K2Cu2ThS4 (space group C2/m)
functional: r2SCAN
magnetic moment: 0.00 μB/atom

orthorhombic Zr3S4 (space group Cmmm)
functional: r2SCAN+rVV10
magnetic moment: 0.00 μB/atom

orthorhombic YZrGe2 (space group Amm2)
functional: r2SCAN+rVV10
magnetic moment: 0.00 μB/atom

triclinic NaTlS3 (space group P-1)
functional: r2SCAN+rVV10
magnetic moment: 0.00 μB/atom

cubic Laves phase LaAl2 (space group Fd-3m)
functional: r2SCAN
magnetic moment: 0.00 μB/atom

hexagonal AlC8 (space group P6/mmm)
functional: r2SCAN
magnetic moment: 0.00 μB/atom

triclinic RbLi11TaSb3S16 (space group P-1)
functional: r2SCAN+rVV10
magnetic moment: 0.00 μB/atom

orthorhombic TaNbCu2Al2 (space group Amm2)
functional: r2SCAN
magnetic moment: 0.00 μB/atom

ScAl (space group Pm-3m)
functional: PBEsol
magnetic moment: 0.03 μB/atom

NaY11Zr3TcO24 (space group P1)
functional: r2SCAN
remark: the magnetic order is undecided
magnetic moment: 0.07 μB/atom

tetragonal CsSc4Fe2Te2 (space group P4/mmm)
functional: r2SCAN
remark: the magnetic order is undecided
magnetic moment: 0.13 μB/atom

orthorhombic Sr4(CN2)N2 (space group Pnma)
functional: r2SCAN+rVV10
magnetic moment: 0.00 μB/atom

K3Co2TaN4 (space group P-1)
functional: r2SCAN
magnetic moment: 0.00 μB/atom

cubic Zn3O2F2 (space group F-43m)
functional: HSE06
magnetic moment: 0.00 μB/atom

cubic PbMg2O4 (space group Fd-3m)
functional: r2SCAN
magnetic moment: 0.00 μB/atom

orthorhombic La3GaC (space group Pnma)
functional: PBEsol
magnetic moment: 0.00 μB/atom

LiBa3Cu2Se2SF3 (space group Pmmn)
functional: HSE06
magnetic moment: 0.00 μB/atom

LuMn26Co27 (space group R3m)
functional: r2SCAN
magnetic moment: 2.10 μB/atom

tetragonal Mg5Al2Te8 (space group I-4m2)
functional: r2SCAN+rVV10
magnetic moment: 0.00 μB/atom

tetragonal Mo4SiB4 (space group P-4m2)
functional: r2SCAN
magnetic moment: 0.00 μB/atom

Ca5Sn2As6 (space group C2/m)
functional: r2SCAN
magnetic moment: 0.00 μB/atom

GaP4N7 (space group C2/c)
functional: r2SCAN+rVV10
magnetic moment: 0.00 μB/atom

tetragonal Li4CaIn2GeTe4S4 (space group P-42m)
functional: r2SCAN
magnetic moment: 0.00 μB/atom

La2O2(O2) (space group P3121)
functional: r2SCAN
magnetic moment: 0.00 μB/atom

monoclinic Sc2ZrTe4 (space group P21/m)
functional: PBEsol
magnetic moment: 0.00 μB/atom

tetragonal FePd6Pb2 (space group I4/mmm)
functional: r2SCAN
remark: the magnetic order is undecided
magnetic moment: 0.43 μB/atom

K2Mg[B6O7(OH)6]2·4H2O (space group P-1)
functional: r2SCAN
magnetic moment: 0.00 μB/atom

tetragonal ZrGaAl2 (space group I4/mmm)
functional: r2SCAN
magnetic moment: 0.00 μB/atom

trigonal Ir4Cu (space group P-3m1)
functional: r2SCAN
magnetic moment: 0.00 μB/atom

cubic Mo2Ni21B7 (space group Fm-3m)
functional: r2SCAN
remark: the magnetic order is undecided
magnetic moment: 0.02 μB/atom

orthorhombic Ba2TcO5 (space group Pnma)
functional: r2SCAN
magnetic moment: 0.00 μB/atom

RbPbBr3 (space group Cmcm)
functional: r2SCAN+rVV10
magnetic moment: 0.00 μB/atom